crystal; space group; system; functional; remark; ionization energy [eV]
Sn2S3Se; Cm; sheet, 2 layers; LDA; doubtful; 6.64
ordered K0.5Na0.5CuTe; P-3m1, no. 164; (11-20)-oriented surface, 8.8 Å thick film; HSE06; -; 4.82
LiSnBr3; P2_1/m, no. 11; (010)-oriented surface, 4.3 Å thick film; MS2; -; 6.39
KYbS2; -; (11-20)-oriented slab, approximately 8 Å thick, with Cs on the outermost K sites; HSEsol; 4f levels left out; 4.79
SrCu2SiS4; I-42m, no. 121; (100)-oriented surface, 15.3 Å thick film; r2SCAN; -; 4.88
Pt2S3Se; Cm; sheet, 2 layers; r²SCAN-L; doubtful; 6.02
Li2MgTiO4; I-4m2, no. 119; (100)-oriented surface, 6.0 Å thick film; WC; -; 5.52
SrCuBi; P63/mmc; (11-20) surface, 9.2 Å film; GAM; -; 3.49
arsenic dioxide; Pnma, no. 62; nanosheet, 1 ML; HSEsol; -; 9.93
CaMg2PBi; P3m1; (11-20) surface, 4.5 Å film; r²SCAN+D4; -; 4.55
ordered GaSe0.5S0.5; -; nanosheet; HISS; -; 6.82
Pb4CdS5; Immm, no. 71; (100)-oriented surface, 8.2 Å thick film; HSE06; doubtful: the cells may differ in a second way, such as a distortion that only some of them made, so their differences needn't come from the stated change; 5.09
ordered PbS0.5Se0.25Te0.25; R-3m, no. 166; (10-10)-oriented surface, 5.0 Å thick film; r2SCAN; -; 5.00
ScSe2; P-1, no. 2; nanosheet, N = 2 layers; SCAN+rVV10; -; 6.37
ordered Mg0.25Hg0.5Zn0.25Te; R3m, no. 160; (11-20)-oriented surface, 11.3 Å thick film; r2SCAN; -; 5.33
PdS; P42/mmc; (101) surface, 12.1 Å film; r²SCAN+rVV10; -; 5.69
LaCuO3; Pbcm, no. 57; (100)-oriented surface, 8.0 Å thick film; r2SCAN; -; 5.09
BaTiO3; P21/m; (001) surface, 18.9 Å film; vdW-DF; -; 4.91
ZrRhAs; F-43m, no. 216; (110)-oriented surface, 4.3 Å thick film; PBEsol; -; 3.90
CsSbF4; C2; (100) surface, 15.1 Å film; HSE06; -; 7.57
FrRb4H5; Immm; (100) surface, 8.5 Å film; rSCAN; -; 3.29
ordered Sn0.5Ge0.5S0.75Se1.25; Pm, no. 6; nanosheet, 1 ML; rVV10; doubtful; 6.19
In3AsSSe2; Pmn2_1, no. 31; (100)-oriented surface, 4.1 Å thick film; HSE06; -; 6.30
Cu3GeO4; Pmn2_1, no. 31; (110)-oriented surface, 8.3 Å thick film; HSE12; -; 5.78